{"formula": "non-crystalline In–Ga–Zn oxide with [In]:[Ga]:[Zn] = 3:1:2", "case": "In atom (bonded to 5 O; 3.41 Å from the defect) at interstitial H (charge -1; as H on metal; nearest metals Ga at 1.7 Å, In at 1.9 Å, Zn at 2.2 Å, Ga at 3.0 Å and In at 3.4 Å)", "xc": "r2SCAN meta-GGA", "remark": "such values missed their lab check, which had only other elements; a learned potential made the glass; the structure isn't a minimum in HSE06; usually not the lowest form at this charge; the sign means little, as η is near 1", "¹¹⁵In quadrupole coupling C_Q (eQV_zz/h) [MHz]": 187, "electric-field-gradient (EFG) asymmetry η": 0.96}
{"formula": "low-density amorphous InGaZnO4 (5.53 g/cm³)", "case": "In atom (bonded to 6 O at 2.13 to 2.38 Å), defect-free, melt-quenched sample 7", "xc": "HSE06 on r2SCAN geometries", "remark": "such values missed their lab check, which had only other elements; a learned potential made the glass", "¹¹⁵In quadrupole coupling C_Q (eQV_zz/h) [MHz]": 160}
{"formula": "amorphous InZnO_x (In/Zn = 5/1)", "case": "In atom (bonded to 4 O and 1 H; to 5 O without the defect; 1.97 Å from the defect) at an O vacancy holding two H (charge +2; as one H on metal and a hydroxyl; the missing O was bonded to 3 In; nearest metals In at 2.1 Å, In at 2.1 Å, In at 2.3 Å, In at 3.4 Å and In at 3.6 Å)", "xc": "r2SCAN meta-GGA", "remark": "such values missed their lab check, which had only other elements; a learned potential made the glass; includes a lasting rearrangement of the glass", "¹¹⁵In quadrupole coupling C_Q (eQV_zz/h) [MHz]": 152, "electric-field-gradient (EFG) asymmetry η": 0.73}
{"formula": "In2O3 with an amorphous structure", "case": "In atom (with a share of the trapped electrons; neighbours O at 2.14, 2.14, 2.16 and 2.45 Å; nearest metal In at 2.88 Å; 3.1 Å from the defect) at interstitial H (charge -1; as a hydroxyl; nearest metals In at 2.4 Å, In at 2.5 Å, In at 2.6 Å, In at 2.8 Å and In at 3.1 Å)", "xc": "r2SCAN meta-GGA", "remark": "such values missed their lab check, which had only other elements; a learned potential made the glass; the structure isn't a minimum in HSE06; metals trap two of the electrons, and in HSE06 such forms are almost never as stable as charge +1; includes a lasting rearrangement of the glass", "¹¹⁵In quadrupole coupling C_Q (eQV_zz/h) [MHz]": 219, "electric-field-gradient (EFG) asymmetry η": 0.74}
{"formula": "non-crystalline In–Ga–Zn oxide with [In]:[Ga]:[Zn] = 2:1:2", "case": "In atom (bonded to 5 O at 2.09 to 2.18 Å) (the lower in coupling of 2 such), defect-free, melt-quenched sample 3", "xc": "HSE06 on r2SCAN geometries", "remark": "such values missed their lab check, which had only other elements; a learned potential made the glass", "¹¹⁵In quadrupole coupling C_Q (eQV_zz/h) [MHz]": 181}
{"formula": "non-crystalline In–Ga–Zn oxide with [In]:[Ga]:[Zn] = 1:3:2", "case": "In atom (with a share of the trapped electrons; neighbours O at 2.08, 2.16, 2.24 and 2.35 Å; nearest metal Ga at 2.70 Å; 2.13 Å from the defect) at an O vacancy holding one H (charge -1; as H on metal; the missing O was bonded to 3 Ga; nearest metals Ga at 1.4 Å, In at 2.1 Å, Zn at 2.4 Å, Ga at 3.3 Å and Ga at 3.4 Å)", "xc": "r2SCAN meta-GGA", "remark": "such values missed their lab check, which had only other elements; a learned potential made the glass; metals trap two of the electrons, and in HSE06 such forms are almost never as stable as charge +1", "¹¹⁵In quadrupole coupling C_Q (eQV_zz/h) [MHz]": -261, "electric-field-gradient (EFG) asymmetry η": 0.32}
{"formula": "non-crystalline In–Ga–Zn oxide with [In]:[Ga]:[Zn] = 4:2:3", "case": "In atom (bonded to 5 O; 3.22 Å from the defect) at interstitial H (charge +1; as a hydroxyl; nearest metals In at 2.6 Å, In at 2.7 Å, Zn at 2.9 Å, In at 3.2 Å and In at 3.3 Å)", "xc": "r2SCAN meta-GGA", "remark": "such values missed their lab check, which had only other elements; a learned potential made the glass", "¹¹⁵In quadrupole coupling C_Q (eQV_zz/h) [MHz]": 276, "electric-field-gradient (EFG) asymmetry η": 0.65}
{"formula": "non-crystalline In–Ga–Zn oxide with [In]:[Ga]:[Zn] = 5:1:6", "case": "In atom (bonded to 5 O; to 6 O without the defect; 3.45 Å from the defect) at an O vacancy (charge 0; the missing O was bonded to 1 In, 1 Ga and 1 Zn; nearest metals Zn at 1.5 Å, Ga at 1.7 Å, In at 2.7 Å, Zn at 3.2 Å and Zn at 3.4 Å)", "xc": "HSE06 on r2SCAN geometries", "remark": "such values missed their lab check, which had only other elements; a learned potential made the glass; it may ionize in a larger cell; the sign means little, as η is near 1", "¹¹⁵In quadrupole coupling C_Q (eQV_zz/h) [MHz]": 215}
{"formula": "non-crystalline In–Ga–Zn oxide with [In]:[Ga]:[Zn] = 1:1:4", "case": "In atom (bonded to 6 O; 2.79 Å from the defect) at interstitial H (charge +1; as a hydroxyl; nearest metals Zn at 2.5 Å, In at 2.6 Å, Ga at 2.7 Å, In at 2.8 Å and Zn at 2.9 Å)", "xc": "HSE06 on r2SCAN geometries", "remark": "such values missed their lab check, which had only other elements; a learned potential made the glass; the sign means little, as η is near 1", "¹¹⁵In quadrupole coupling C_Q (eQV_zz/h) [MHz]": 167}
{"formula": "non-crystalline In–Ga–Zn oxide with [In]:[Ga]:[Zn] = 10:1:1", "case": "In atom (bonded to 5 O; 3.52 Å from the defect) (the lower in coupling of 2 such) at an O vacancy holding two H (charge 0; as two H on metals; the missing O was bonded to 2 In, 1 Ga and 1 Zn; nearest metals Ga at 2.2 Å, Zn at 2.2 Å, In at 2.2 Å, In at 2.3 Å and In at 3.6 Å)", "xc": "r2SCAN meta-GGA", "remark": "such values missed their lab check, which had only other elements; a learned potential made the glass", "¹¹⁵In quadrupole coupling C_Q (eQV_zz/h) [MHz]": 90, "electric-field-gradient (EFG) asymmetry η": 0.45}
{"formula": "non-crystalline In–Ga–Zn oxide with [In]:[Ga]:[Zn] = 3:1:1", "case": "In atom (bonded to 5 O; 3.84 Å from the defect) at an O vacancy (charge +2; the missing O was bonded to 2 In, 1 Ga and 1 Zn; nearest metals Zn at 2.1 Å, In at 2.5 Å, In at 2.5 Å, Ga at 2.7 Å and In at 3.5 Å)", "xc": "HSE06 on r2SCAN geometries", "remark": "such values missed their lab check, which had only other elements; a learned potential made the glass; includes a lasting rearrangement of the glass", "¹¹⁵In quadrupole coupling C_Q (eQV_zz/h) [MHz]": 147}
{"formula": "amorphous In-Ga-Zn oxide (In:Ga:Zn = 2:1:1)", "case": "In atom (bonded to 5 O; to 6 O without the defect; 2.07 Å from the defect) at an O vacancy (charge 0; the missing O was bonded to 1 In, 1 Ga and 1 Zn; nearest metals Zn at 1.5 Å, Ga at 1.7 Å, In at 2.1 Å, Ga at 2.9 Å and Zn at 3.5 Å)", "xc": "r2SCAN meta-GGA", "remark": "such values missed their lab check, which had only other elements; a learned potential made the glass; the sign means little, as η is near 1", "¹¹⁵In quadrupole coupling C_Q (eQV_zz/h) [MHz]": -199, "electric-field-gradient (EFG) asymmetry η": 0.98}
{"formula": "amorphous InGaO_x (In/Ga = 1/1)", "case": "In atom (bonded to 4 O and 1 H; to 4 O without the defect; 2.30 Å from the defect) at interstitial H (charge -1; as H on metal; nearest metals In at 1.8 Å, Ga at 2.1 Å, In at 2.3 Å, Ga at 3.3 Å and In at 3.4 Å)", "xc": "r2SCAN meta-GGA", "remark": "such values missed their lab check, which had only other elements; a learned potential made the glass; usually not the lowest form at this charge; the sign means little, as η is near 1", "¹¹⁵In quadrupole coupling C_Q (eQV_zz/h) [MHz]": 227, "electric-field-gradient (EFG) asymmetry η": 0.97}
{"formula": "non-crystalline In–Ga–Zn oxide with [In]:[Ga]:[Zn] = 3:2:1", "case": "In atom (bonded to 5 O; 2.89 Å from the defect) at an O vacancy (charge 0; the missing O was bonded to 3 In and 1 Ga; nearest metals Ga at 1.4 Å, In at 1.8 Å, In at 2.3 Å, In at 2.9 Å and Ga at 3.7 Å)", "xc": "LAK on r2SCAN geometries", "remark": "such values missed their lab check, which had only other elements; a learned potential made the glass; the structure isn't a minimum in HSE06", "¹¹⁵In quadrupole coupling C_Q (eQV_zz/h) [MHz]": 127}
{"formula": "amorphous InZnO_x (In/Zn = 1/2)", "case": "In atom (bonded to 6 O; 3.90 Å from the defect) at an O vacancy holding one H (charge +1; as H on metal; the missing O was bonded to 1 In and 2 Zn; nearest metals Zn at 1.9 Å, In at 2.0 Å, Zn at 2.0 Å, In at 3.2 Å and Zn at 3.3 Å)", "xc": "r2SCAN meta-GGA", "remark": "such values missed their lab check, which had only other elements; a learned potential made the glass", "¹¹⁵In quadrupole coupling C_Q (eQV_zz/h) [MHz]": -119, "electric-field-gradient (EFG) asymmetry η": 0.74}
{"formula": "non-crystalline In–Ga–Zn oxide with [In]:[Ga]:[Zn] = 1:1:2", "case": "In atom (bonded to 6 O; 3.77 Å from the defect) at interstitial H (charge -1; as a hydroxyl; nearest metals Zn at 2.4 Å, Zn at 2.5 Å, Zn at 2.6 Å, In at 2.8 Å and Zn at 3.1 Å)", "xc": "r2SCAN meta-GGA", "remark": "such values missed their lab check, which had only other elements; a learned potential made the glass; it may ionize in a larger cell; metals trap two of the electrons, and in HSE06 such forms are almost never as stable as charge +1", "¹¹⁵In quadrupole coupling C_Q (eQV_zz/h) [MHz]": 175, "electric-field-gradient (EFG) asymmetry η": 0.68}